When a freestanding ZrO<sub>2</sub> membrane with (111) faces and 5 cation layers, derived from the polar oIII polymorph (Pca2_1) (polar along c, each face carrying 6 H<sub>2</sub>O per 46 Å² surface cell) is calculated with r2SCAN+rVV10 (remark: not checked against measurements), the Bader charge averaged over H<sub>2</sub>O species bonded to 1 cation at the surface with positive bound charge is -0.03 e.

We ran r2SCAN+rVV10 on a free-standing (101)-oriented anatase TiO<sub>2</sub> film (I41/amd, 4 cation layers thick) ((2×1) cell, 4 H<sub>2</sub>O(ads)/39 Å² on each side) (remark: not checked against measurements) and found that its average q<sub>Bader</sub> of surface H<sub>2</sub>O bound to 1 cation is 0.02 e.